{"formula": "amorphous SiO2 with 4.1 OH per nm²", "case": "inhibitor layer of hexafluoroacetylacetone (enol) (bound by Hhfac + OH* → C5HO2F6* + H2O), 1.45 nm² cell", "xc": "optB88-vdW//r²SCAN+rVV10", "remark": "r2SCAN+rVV10 missed its lab check on layers' densities and losses; one patch of a glass that a learned potential made; the full layer is unfavourable at 200 °C and 100 Pa; the slab has a lower form; this layer may not form", "saturation coverage (until sites run out or further molecules gain over 0.5 eV less than the first) [molecules per nm²]": 2.8}